Computed values

IrRh (P4/mmm), -2.25% biaxial strain in the (001) plane | vdW-DF-cx (remark: without LO-TO splitting) | ω_max(Γ): 227 cm-1
monoclinic GaSc5N6 (#12) | PET-MAD-S 1.6 (machine-learned potential) | lowest optical-branch frequency at the BZ center (negative for an imaginary mode): 99.70 cm-1
orthorhombic Ta2O5 (#59), biaxially strained by +1% in the (100) plane, cell otherwise fixed | DFT-PBEsol | hole effective mass mh* harmonically averaged over directions: 2.240 m₀ | E(ε) − E(0): 3.846 meV atom⁻¹ | mean in-plane stress (negative in compression): 4.685 GPa
monoclinic NbTaC (#10) | PET-OMat-S (machine-learned potential) | average volume per atom: 14.1 A^3/atom
cubic Al4HfBa (#216), +2% isotropic strain within the (111) plane | MACE-MPA-0 (machine-learned potential) | E(ε) − E(0): 6.659 meV atom⁻¹ | mean in-plane stress (negative in compression): 2.457 GPa
orthorhombic Zn3Mg2O5 (#44), -4.5% strain along [100], no Poisson relaxation | MACE-MPA-0 (machine-learned potential) | E(ε) − E(0): 17.24 meV atom⁻¹ | uniaxial stress (tension positive): -10.19 GPa
cubic perovskite PbKBr3 (#221) | DFT-r2SCAN | hole effective mass mh* harmonically averaged over directions: 0.168 m₀ | Voigt–Reuss–Hill shear modulus: 8.32 GPa | VRH-averaged elastic modulus E: 22.11 GPa | elastic stiffness coefficient c11: 52.44 GPa | elastic stiffness coefficient c12: 6.20 GPa
rocksalt SnSe, +1.6% isotropic strain within the (001) plane | SevenNet-l3i5 (machine-learned potential) | E(ε) − E(0): 5.116 meV atom⁻¹ | mean in-plane stress (negative in compression): 1.773 GPa